DFT results

When P substituting for S (site 4 of 4) in Cu6Hg3As4S12 (R3) (1 in 12) is calculated with BLYP (remark: doubtful), the net spin moment of the cell is 0.002 μB and the largest spin moment on one atom is 0.000 μB.

When the neutral point defect Vac_Sc (site 2 of 3) in monoclinic ordered Sc₀.₅Al₀.₅N (Cm, No. 8) (36-atom cell) is calculated with r2SCAN meta-GGA, the net spin moment of the cell is 1 μB and the largest spin moment on one atom is 0.462 μB.